DFT results

With TASK, we obtain for a carbon dangling bond back-bonded to three silicon atoms near the interface of SiO2 with the (1-100) face of 4H-SiC (interface 2, depth 1.4 Å on the 4H-SiC side) (remark: one site in one model; shallow levels aren't counted) a stable charge with the Fermi level at the VBM of 4H-SiC of 0.00 e and a stable charge with the Fermi level at the CBM of 4H-SiC of -1 e.
Calculations on H at an interstitial site paired with an O-site vacancy in monoclinic hafnium dioxide (charge -2, spin 1/2, on the O site with 4 Hf at a mean 2.20 Å, about C1 symmetry, nucleus: Hf with 6 O at 2.09 to 2.27 Å, with the most spin) with r²SCAN on HSE06 geometries yield a net spin on the atom (in its Voronoi cell) of 0.231 electrons.
With PBE0-D3(BJ)//ωB97X-D3(BJ), we obtain for the gas-phase dissociative ionization e⁻ + Ta(NtBu)H → TaH⁺ + NtBu + 2 e⁻ (remark: not checked against measurements; a ground state's spin is unsure; lacks the spin-orbit correction) a thermochemical threshold energy at 0 K of 13.17 eV.
With scalar-relativistic ωB97M-V, we obtain for the Ga–Ta pair (neutral atoms, isolated) (head-on impact, CM-frame energies, lowest electronic state obtained) (remark: not checked against measurements; lacks spin-orbit coupling, which matters here) a distance of closest approach (at 1 eV) of 2.011 Å, a distance of closest approach (at 3 eV) of 1.869 Å, a distance of closest approach (at 10 eV) of 1.639 Å, a distance of closest approach (at 30 eV) of 1.391 Å and a distance of closest approach (at 100 eV) of 1.115 Å.
Calculations on the dissociation of adsorbed RuO3 into adsorbed RuO2 and O on CO-precovered Ru(0001) (7.9 CO per nm²) (1.02 nm² of surface per periodic cell) with optB88-vdW//rev-vdW-DF2 (remark: the same calculation in rev-vdW-DF2 missed its lab check on clean surfaces' barriers; the top lies below the separated reactants or products) yield an activation barrier from the adsorbed reactant of -0.01 eV, a reverse activation barrier from the separately adsorbed products of 0.82 eV and an energy of the transition state less that on the clean surface, both relative to the gas of 0.76 eV.
With rev-vdW-DF2, we obtain for the reaction SiI2OC(CH3)(CHC(CH3)(O))* → SiIOC(CH3)(CHC(CH3)(O))* + I* on Si-terminated IrSi(011) (axes b < a < c) (remark: this method missed its lab check) an activation barrier from the adsorbed reactant of 0.20 eV.
Calculations on an Al atom (bonded to 4 O at 1.75 to 1.81 Å; 4.8 Å into the amorphous Al2O3 from the interface) in a stack of all-amorphous Al2O3-on-SiO2 stack with hybrid DFT (HSE06) (remark: one small model of the interface) yield an intrinsic-atomic-orbital (IAO) charge of Al (ground state) of 1.34 e.
Calculations on the reaction SiN(CH3)2* + H* → HN(CH3)2* + Si* on Si/Ti-terminated C54-TiSi2(131) (axes a < b < c) with optB88-vdW//rev-vdW-DF2 (remark: the same calculation in rev-vdW-DF2 missed its lab check) yield an activation barrier from the separately adsorbed reactants of 1.15 eV.
Calculations on HfO2 in the polar orthorhombic Pca2_1 structure with Mo replacing 12.5% of the cations and 6.25% of the cation sites left empty for charge compensation (zero stress, single Hf26Mo4O64 SQS, homogeneous polarization switching via Pbcm, O ions crossing the cation planes) with r²SCAN+rVV10 (remark: this method missed its lab check; real films switch at far lower fields) yield an intrinsic coercive field from the path's steepest slope (forward) of 23.7 MV/cm and an intrinsic coercive field from the path's steepest slope (backward) of 21.8 MV/cm.
Calculations on one Ne atom in amorphous TiO2 (at one cell's lowest site, centred 2.58 Å from the nearest atom of the undisturbed glass, closest contact Ne to O 2.65 Å) with rev-vdW-DF2 on r²SCAN+rVV10 geometries (remark: not checked against measurements; a learned potential made the glass) yield a solution energy (from the free gas, negative if bound) of 0.08 eV.
Calculations on the reaction MoO2Br2 → MoO2Br* + Br* at a full inhibitor layer of (dimethylamino)trimethylsilane (bound by SiMe3(NMe2) → SiC5H14N* + ½ H2; 2.0 per nm²) on clean molybdenum (110) surface (cell footprint 1.54 nm²) with optB88-vdW//r²SCAN+rVV10 (remark: not checked against measurements; its electronic state is in doubt; other bonds change too; the inhibitors move aside, over an unknown barrier) yield a transition-state energy (relative to the separated reactants) of -3.83 eV and an activation barrier (from the adsorbed state) of 0.68 eV.
Calculations on CH3C(O)NC on Ni(111) with RPBE//rev-vdW-DF2 (remark: the same calculation in rev-vdW-DF2 missed its lab check) yield a formation energy (against CH4(g), NH3(g), H2O(g) and H2(g)) of 4.79 eV.
Calculations on La interstitial in a-LaAlO3 (charge +3 e, most stable site in each amorphous cell, cell-averaged) with DFT (r2SCAN) (remark: a learned potential made the glass) yield a Bader charge of La of 2.13 e and a net spin moment of 0 μB.
With LAK on r²SCAN geometries, we obtain for a Zn atom (bonded to 4 O; 3.62 Å from the defect) at an O vacancy (charge 0; the missing O was bonded to 1 In, 1 Ga and 2 Zn; nearest metals Ga at 1.5 Å, Zn at 1.5 Å, In at 2.2 Å, Zn at 2.5 Å and Zn at 3.6 Å) in amorphous InGaZnO4 (cooled at 3 K/ps) (remark: such values missed their lab check; a learned potential made the glass) a quadrupole coupling C_Q of ⁶⁷Zn of 31.4 MHz.
With HSE06 on r²SCAN geometries, we obtain for an O atom (bonded to 2 Ga and 2 Zn at 1.85 to 2.43 Å) in amorphous phase of In-Ga-Zn-O with 1:3:6 cation stoichiometry (quenched sample no. 4, free of defects) (remark: such values missed their lab check; a learned potential made the glass) a quadrupole coupling C_Q of ¹⁷O of 3.62 MHz.
With CCSD(T)//ωB97X-D3(BJ), we obtain for the electron-attachment-induced fragmentation of vapor-phase CrOF2 into CrOF⁻ and neutral F (remark: not checked against measurements; some of this molecule's thresholds have a large triples correction) a thermochemical threshold energy at 0 K of 3.62 eV.
Calculations on an O vacancy (charge +1; the missing O was bonded to 2 Ga and 1 Zn; nearest metals Ga at 1.8 Å, Ga at 2.1 Å, Zn at 2.4 Å, Ga at 2.8 Å and Ga at 3.2 Å) in amorphous Ga-Zn oxide (Ga:Zn = 5:1) with hybrid DFT (HSE06) (remark: not checked against measurements; a learned potential made the glass) yield an energy relative to the mean of the two neighbouring charge states (positive if this form is never stable) of 0.66 eV.
With ωB97M-V//ωB97X-D3(BJ), we obtain for the gas-phase dissociative electron attachment e⁻ + Si(O)MeCl → SiOCl⁻ + CH3 (remark: not checked against measurements) a thermochemical threshold energy at 0 K of 0.48 eV.
With ωB97M-V//ωB97X-D3(BJ), we obtain for the gas-phase dissociation InMe(SiH3) → In(SiH3) + CH3 (remark: not checked against measurements) a bond dissociation energy at 0 K of 1.28 eV.
Calculations on the reaction Ge-H* + PH3 → Ge-PH2* + H2 on germanium (100) surface, 2×1 dimer reconstruction, with one hydrogen atom on each dimer atom (cell footprint 1.28 nm²) with r²SCAN+rVV10 yield a length of the new P-Ge bond in the product of 2.34 Å.
With PBE0-D3(BJ)//ωB97X-D3(BJ), we obtain for electron-impact cracking of CoF(CO)2 gas to Co(CO)2⁺ + F + 2e⁻ (remark: not checked against measurements) a thermochemical threshold energy at 0 K of 11.45 eV.
Calculations on S-doped Σ9 (221)[1-10] symmetric tilt grain boundary of fcc Ir (one segregated atom for every 0.89 nm² of boundary) with DFT (PBEsol) (remark: only its sign in r2SCAN was checked against measurements) yield a Rice-Wang change in the work of separation per solute atom (negative if embrittling) (solute left where the cleavage finds it) of -1.97 eV.
With transition-state theory on optB88-vdW//r²SCAN+rVV10, we obtain for the reaction O-H* + Ru(PhEt)(Et-chd) → O-Ru(PhEt)(Et-chd·H)* (Ru(PhEt)(Et-chd) = (1-ethyl-1,4-cyclohexadiene)(ethylbenzene)ruthenium) at a full inhibitor layer of bis(dimethylamino)dimethylsilane (bound by SiMe2(NMe2)2 + H* → SiC4H12N* + C2H7N; 2.1 per nm²), less one molecule per cell, on a-SiO2 (4.1 OH/nm²) (1.45 nm² surface unit cell, gas-phase pressure of 10 Pa) (remark: not checked against measurements; a spectator ligand has slipped on or left its metal; one patch of a glass that a learned potential made; the reference layer relaxed to a lower form; the slab has a lower form; with estimated vibrations) a Arrhenius activation energy of the reaction from the adsorbed state (250 °C) of 1.80 eV, a log10 of the rate constant of the reaction from the adsorbed state in s⁻¹ (250 °C) of -4.3, a log10 of the reverse rate constant in s⁻¹ (250 °C) of 6.3 and a log10 of the forward rate per site in s⁻¹, ignoring the reverse reaction (250 °C) of -6.7.
With r²SCAN+rVV10, we obtain for substitutional selenium on the tungsten sublattice of an unsupported 2H-WSe2 monolayer at 4% tensile biaxial strain (remark: such values missed their lab check) a transition level above valence band (+1/0) of -0.14 eV, a transition level below conduction band (+1/0) of 1.25 eV, a transition level relative to the vacuum level (+1/0) of -5.54 eV, a transition level above valence band (0/-1) of 1.13 eV, a transition level below conduction band (0/-1) of -0.01 eV and a transition level relative to the vacuum level (0/-1) of -4.28 eV.
Calculations on gaseous Ta(NH2)5 (name: pentaamidotantalum) with ωB97X-D3(BJ) yield a zero-point energy of 3.446 eV.
Calculations on the gas-phase reaction MoO2Br2 + SiF(OH)(OSiH3)2 → MoO2(OSiF(OSiH3)2)Br + HBr (second reactant: a molecular model of a silanol beside a fluoride; surface modeled: silica) with PBE0-D3(BJ)//ωB97X-D3(BJ) (remark: not checked against measurements) yield an activation enthalpy at 298 K (from separated reactants, singlet path) of 31.4 kJ/mol.
Calculations on TS2 of the aqueous GeCl3-OGeH3 + H2O reaction (Ge–O cleavage, cluster model of GeO2) (3 further explicit waters, in pure water, associative path; at this point: H transfer) with ωB97M-V/SMD//B3LYP-D4 yield a Ge-O Wiberg bond order (bond to the leaving group) of 0.75, an intrinsic atomic orbital charge on the central Ge of 1.27 e and an intrinsic atomic orbital charge on the leaving O of -0.91 e.
Calculations on CH3CH* dissociation to CH2CH* and H* on Mo/Si-terminated t-MoSi2(110) with rev-vdW-DF2 (remark: this method missed its lab check) yield an activation barrier from the adsorbed reactant of 0.56 eV.
Calculations on the gas-phase dissociative electron attachment e⁻ + InH3(SMe2) → InH3⁻ + Me2S with r²SCAN-D4//ωB97X-D3(BJ) (remark: not checked against measurements) yield a thermochemical threshold energy at 0 K of 0.04 eV.
Calculations on the aqueous conversion of [In(C6H4N3)(H2O)6]²⁺ (pentagonal bipyramidal, singlet, ligand bound by 1 ring N) to [In(C6H5N3)(OH)(H2O)4]²⁺ (octahedral, singlet, ligand bound by 1 ring N, protonated at ring N) (balanced by liquid water; ligand, in any protonation state: benzotriazole) with r²SCAN-D4/SMD//B3LYP-D4 with no outer waters (remark: not checked against measurements) yield a standard Gibbs energy change at 25 °C of -20.7 kJ/mol.
With r²SCAN+rVV10, we obtain for a 6-atom Co cluster on Co(0001) (lowest form found, unreacted with the surface) (remark: this method missed its lab check; a larger cell may hold a lower, longer shape) a binding energy per atom against isolated adatoms (positive if bound) of 0.36 eV, an energy to detach one atom as an isolated adatom of 0.60 eV, a binding energy per atom against free atoms (positive if bound) of 4.32 eV, an energy to split into adsorbed clusters of 4 and 2 atoms of 1.02 eV and an energy to split into adsorbed clusters of 3 and 3 atoms of 0.91 eV.
With CCSD(T)//ωB97X-D3(BJ), we obtain for the gas-phase dissociative ionization e⁻ + GeBr2I → GeBrI⁺ + Br + 2 e⁻ (remark: not checked against measurements) a thermochemical threshold energy at 0 K of 10.78 eV.